Simulation summary

Formula; Symmetry; Case; Functional; Remark; Result
Co-Cu-Sn compound CoCuSn; I4mm, #107; at p = 8 GPa; HSE06; -; "average DOS within approximately ±0.2 eV of the Fermi level 0.468 states/eV per atom; degree of spin polarisation around EF -54.54 %; maximum site-projected spin moment 1.655 μB"
samarium iridium boride (SmIr₃B); Pm-3m, #221; -; LDA; -; "average DOS within approximately ±0.2 eV of the Fermi level 3.190 states/eV per atom; degree of spin polarisation around EF 84.10 %; maximum site-projected spin moment 5.222 μB"
Nb-V-Mo compound Nb₂V₃Mo; R-3m, #166; (0001)-plane biaxial strain: -1%; PBEsol; doubtful: the average over energy may be far from the value at the Fermi level itself, and can even change the other way; average DOS within approximately ±0.2 eV of the Fermi level 0.780 states/eV per atom
Sc-Pd-Zn-In compound Sc₂Pd₄ZnIn; R-3m, #166; (11-20)-plane biaxial strain: -0.75%; PBEsol; -; "average DOS within approximately ±0.2 eV of the Fermi level 0.537 states/eV per atom; strain energy per atom 1.287 meV/atom; half-trace of the in-plane stress tensor (compression negative) -1.675 GPa"